Task: estimate the TASK on r2SCAN+rVV10 geometries result for a ferroelectric o-phase (Pca21) ZrO$_{2}$ (001) layer between two grounded W (110) contacts (8 cation planes thick, bcc W strained to fit the film, abrupt single-domain model, polarization counted from cubic fluorite, with 1/2 H added for each outermost cation at its top interface, polarized toward the top interface) (remark: not checked against measurements).
Answer: out-of-plane electric field in the film (negative if it opposes the polarization) 0.9 MV/cm

Q: What does LDA on r2SCAN+rVV10 geometries give for a shorted capacitor of polar (Pca21) Hf0.5Zr0.5O2 (001) between Mo(110) electrodes (8 cation planes thick, ordered alloy, bcc Mo strained to fit the film, abrupt single-domain model, polarization counted from cubic fluorite, with V in place of all the outermost cations and 1/2 O added for each outermost cation at its top interface, polarized toward the top interface) (remark: not checked against measurements; sensitive to spin)?
A: The out-of-plane electric field in the film (negative if it opposes the polarization) is 3.5 MV/cm.

Q: What does TASK on r2SCAN+rVV10 geometries give for a slab of Pca2_1 Hf$_{0.5}$Zr$_{0.5}$O$_{2}$(111) in contact on both sides with the (111) surface of short-circuited iridium electrodes (6 cation planes thick, ordered alloy, fcc Ir strained to fit the film, abrupt single-domain model, polarization counted from cubic fluorite, with 1/2 O removed and 1/2 N added for each outermost cation at its top interface, polarized toward the top interface) (remark: not checked against measurements)?
A: The out-of-plane electric field in the film (negative if it opposes the polarization) is -2.8 MV/cm.

Task: estimate the PBEsol on r2SCAN+rVV10 geometries result for (0001)-oriented wurtzite Al$_{0.67}$Sc$_{0.33}$N between short-circuited titanium-terminated TiN(111) electrodes (8 cation planes thick, ordered alloy with zigzag chains of the rarer cation, rock-salt TiN strained to fit the film, abrupt single-domain model, with Nb in place of the metal of the electrode's first plane at its top interface, polarized away from the top interface) (remark: not checked against measurements; the electrode is strained by up to 5.6%).
Answer: out-of-plane electric field in the film (negative if it opposes the polarization) 5.4 MV/cm

Q: What does PBEsol on r2SCAN+rVV10 geometries give for the short-circuited TiN(111)/Pca2_1-ZrO$_{2}$(001)/TiN(111) heterostructure with each electrode terminated by its Ti plane (8 cation planes thick, rock-salt TiN strained to fit the film, abrupt single-domain model, polarization counted from cubic fluorite, with 1/2 O removed and 1/2 F added for each outermost cation at its top interface, polarized toward the top interface) (remark: not checked against measurements)?
A: The out-of-plane electric field in the film (negative if it opposes the polarization) is -0.8 MV/cm.

Task: estimate the LDA on r2SCAN+rVV10 geometries result for the Ru(0001)/w-Al$_{0.67}$Sc$_{0.33}$N(0001)/Ru(0001) junction in short circuit (8 cation planes thick, ordered alloy with zigzag chains of the rarer cation, hcp Ru strained to fit the film, abrupt single-domain model, with 1/3 N added for each outermost cation at its top interface, polarized away from the top interface) (remark: not checked against measurements).
Answer: out-of-plane electric field in the film (negative if it opposes the polarization) -1.5 MV/cm

Task: estimate the PBEsol on r2SCAN+rVV10 geometries result for the short-circuited TiN(111)/Pca2_1-Hf$_{0.5}$Zr$_{0.5}$O$_{2}$(001)/TiN(111) heterostructure with each electrode terminated by its N plane (8 cation planes thick, ordered alloy, rock-salt TiN strained to fit the film, abrupt single-domain model, polarization counted from cubic fluorite, with 1/2 O added for each outermost cation at its top interface, polarized toward the top interface) (remark: not checked against measurements; an electrode reconstructed).
Answer: out-of-plane electric field in the film (negative if it opposes the polarization) 2.2 MV/cm

Task: estimate the r2SCAN+rVV10 result for a shorted capacitor of polar (Pca21) Hf0.5Zr0.5O2 (001) between W(110) electrodes (8 cation planes thick, ordered alloy, bcc W strained to fit the film, abrupt single-domain model, polarization counted from cubic fluorite, with 1/6 O removed for each outermost cation at its top interface, polarized toward the top interface) (remark: not checked against measurements).
Answer: out-of-plane electric field in the film (negative if it opposes the polarization) 1.9 MV/cm

Q: What does r2SCAN+rVV10 give for a shorted capacitor of polar (Pca21) HfO2 (001) between Ti-ended TiN(111) electrodes (8 cation planes thick, rock-salt TiN strained to fit the film, abrupt single-domain model, polarization counted from cubic fluorite, with 1 O added for each outermost cation at its top interface, polarized toward the top interface) (remark: not checked against measurements)?
A: The out-of-plane electric field in the film (negative if it opposes the polarization) is -1.7 MV/cm.

Q: What does r2SCAN+rVV10 give for a short-circuited CoSi$_{2}$(001)/Hf$_{0.5}$Zr$_{0.5}$O$_{2}$(001)/CoSi$_{2}$(001) capacitor with a ferroelectric Pca2_1 film and Si-terminated electrodes (8 cation planes thick, ordered alloy, fluorite-type CoSi2 strained to fit the film, abrupt single-domain model, polarization counted from cubic fluorite, with 1/2 O added for each outermost cation at its top interface, polarized away from the top interface) (remark: not checked against measurements; the electrode is strained by up to 5.1%)?
A: The out-of-plane electric field in the film (negative if it opposes the polarization) is -4.9 MV/cm.

Q: What does r2SCAN+rVV10 give for the Hf(0001)/w-Zn$_{0.67}$Mg$_{0.33}$O(0001)/Hf(0001) junction in short circuit (8 cation planes thick, ordered alloy with zigzag chains of the rarer cation, hcp Hf strained to fit the film, single domain) (remark: not checked against measurements; an interface reacted; a band edge is near the Fermi level in r2SCAN+rVV10, so carriers may spill into the film)?
A: The out-of-plane electric field in the film (negative if it opposes the polarization) is 1.2 MV/cm.

Q: What does PBEsol on r2SCAN+rVV10 geometries give for a wurtzite-type Al$_{0.86}$B$_{0.14}$N(0001) layer contacted on both sides by grounded MoSi$_{2}$(110) electrodes (8 cation planes thick, ordered alloy with zigzag chains of the rarer cation, tetragonal MoSi2 strained to fit the film, abrupt single-domain model) (remark: not checked against measurements; an electrode reconstructed)?
A: The out-of-plane electric field in the film (negative if it opposes the polarization) is -1.9 MV/cm.

Q: What does PBEsol on r2SCAN+rVV10 geometries give for a shorted capacitor of wurtzite Al0.67Sc0.33N (0001) on Pt(111) and under Zr-ended ZrN(111) (8 cation planes thick, ordered alloy with zigzag chains of the rarer cation, fcc Pt and rock-salt ZrN strained to fit the film, abrupt single-domain model, polarized toward the top interface) (remark: not checked against measurements; a band edge may be pinned at the Fermi level)?
A: The out-of-plane electric field in the film (negative if it opposes the polarization) is -6.7 MV/cm.

Task: estimate the TASK on r2SCAN+rVV10 geometries result for a shorted capacitor of wurtzite Al0.67Sc0.33N (0001) between Pt(111) electrodes (8 cation planes thick, ordered alloy with zigzag chains of the rarer cation, fcc Pt strained to fit the film, abrupt single-domain model, with 1 N removed and 1 O added for each outermost cation at its top interface, polarized toward the top interface) (remark: not checked against measurements; a band edge is near the Fermi level in r2SCAN+rVV10, so carriers may spill into the film).
Answer: out-of-plane electric field in the film (negative if it opposes the polarization) -10.9 MV/cm

Task: estimate the PBEsol on r2SCAN+rVV10 geometries result for a short-circuited capacitor of tetragonal P4mm PbTiO$_{3}$ (001) between a SrO-terminated SrRuO$_{3}$(001) bottom electrode and a SrO-terminated SrVO$_{3}$(001) top electrode (17 cation planes thick, ending in TiO2, cubic perovskite SrRuO3 and cubic perovskite SrVO3 strained to fit the film, abrupt single-domain model, polarized away from the top interface, reached by spontaneous reversal from the opposite polarity) (remark: not checked against measurements; carriers spilled into the film in r2SCAN+rVV10, so barriers and fields reflect a pinned band edge, not the interface).
Answer: out-of-plane electric field in the film (negative if it opposes the polarization) -3.3 MV/cm

Q: What does r2SCAN+rVV10 give for a short-circuited capacitor of tetragonal P4mm KNbO$_{3}$(001) with Co-terminated CoAl(001) electrodes (16 cation planes thick, ending in NbO2 below and KO above, CsCl-type CoAl strained to fit the film, abrupt single-domain model, polarized toward the top interface, reached by spontaneous reversal from the opposite polarity) (remark: not checked against measurements; sensitive to the k-mesh; carriers spilled into the film in r2SCAN+rVV10, so barriers and fields reflect a pinned band edge, not the interface)?
A: The out-of-plane electric field in the film (negative if it opposes the polarization) is -1.9 MV/cm.

Q: What does r2SCAN+rVV10 give for a wurtzite Al$_{0.67}$Sc$_{0.33}$N(0001) thin-film capacitor with its top and bottom Mo(110) electrodes shorted together (8 cation planes thick, ordered alloy with zigzag chains of the rarer cation, bcc Mo strained to fit the film, abrupt single-domain model, with 1 N removed and 1 O added for each outermost cation at its top interface, polarized away from the top interface) (remark: not checked against measurements)?
A: The out-of-plane electric field in the film (negative if it opposes the polarization) is 2.8 MV/cm.

Q: What does LDA on r2SCAN+rVV10 geometries give for a short-circuited TiN(001)/PbZr$_{0.5}$Ti$_{0.5}$O$_{3}$(001)/TiN(001) heterostructure with PbZr$_{0.5}$Ti$_{0.5}$O$_{3}$ in the tetragonal P4mm phase (17 cation planes thick, ending in (Zr,Ti)O2, ordered alloy, rock-salt TiN strained to fit the film, abrupt single-domain model) (remark: not checked against measurements; the electrode is strained by up to 5.5%; carriers spilled into the film in r2SCAN+rVV10, so barriers and fields reflect a pinned band edge, not the interface)?
A: The out-of-plane electric field in the film (negative if it opposes the polarization) is -1.5 MV/cm.

Q: What does LDA on r2SCAN+rVV10 geometries give for a ferroelectric o-phase (Pca21) HfO$_{2}$ (111) layer between two grounded Ru (0001) contacts (6 cation planes thick, hcp Ru strained to fit the film, abrupt single-domain model, polarization counted from cubic fluorite, with 1/2 O removed and 1/2 F added for each outermost cation at its top interface, polarized toward the top interface) (remark: not checked against measurements)?
A: The out-of-plane electric field in the film (negative if it opposes the polarization) is 0.7 MV/cm.

Q: What does r2SCAN+rVV10 give for a shorted capacitor of tetragonal (P4mm) KNbO3 (001) between TiN(001) electrodes (16 cation planes thick, ending in NbO2 below and KO above, rock-salt TiN strained to fit the film, started as one domain, polarized away from the top interface) (remark: not checked against measurements; the electrode is strained by up to 6.0%; sensitive to the k-mesh; carriers spilled into the film in r2SCAN+rVV10, so barriers and fields reflect a pinned band edge, not the interface)?
A: The out-of-plane electric field in the film (negative if it opposes the polarization) is 0.3 MV/cm.

Q: What does RPBE on r2SCAN+rVV10 geometries give for a shorted capacitor of wurtzite Ga0.67Sc0.33N (0001) between Ir(111) electrodes (8 cation planes thick, ordered alloy with zigzag chains of the rarer cation, fcc Ir strained to fit the film, abrupt single-domain model) (remark: not checked against measurements)?
A: The out-of-plane electric field in the film (negative if it opposes the polarization) is 2.6 MV/cm.

Task: estimate the r2SCAN+rVV10 result for a wurtzite ZnO(0001) thin-film capacitor with its top and bottom Cu(111) electrodes shorted together (8 cation planes thick, fcc Cu strained to fit the film, abrupt single-domain model) (remark: not checked against measurements; sensitive to the k-mesh; a band edge is near the Fermi level in r2SCAN+rVV10, so carriers may spill into the film).
Answer: out-of-plane electric field in the film (negative if it opposes the polarization) 3.0 MV/cm

Task: estimate the TASK on r2SCAN+rVV10 geometries result for a ferroelectric o-phase (Pca21) ZrO$_{2}$ (001) layer between two grounded Mo (110) contacts (8 cation planes thick, bcc Mo strained to fit the film, abrupt single-domain model, polarization counted from cubic fluorite, with 1/2 O removed and 1/2 N added for each outermost cation at its top interface, polarized toward the top interface) (remark: not checked against measurements).
Answer: out-of-plane electric field in the film (negative if it opposes the polarization) -4.8 MV/cm

Task: estimate the RPBE on r2SCAN+rVV10 geometries result for (0001)-oriented wurtzite AlN between short-circuited titanium-terminated TiN(111) electrodes (8 cation planes thick, rock-salt TiN strained to fit the film, abrupt single-domain model, with 1/3 N removed for each outermost cation at its top interface, polarized toward the top interface) (remark: not checked against measurements; sensitive to spin).
Answer: out-of-plane electric field in the film (negative if it opposes the polarization) -1.4 MV/cm